First-principles data

According to HSE, the (001) surface of ScAsSe [Pnma] (9.0 Å film) has a calculated direct band gap of 0.798 eV.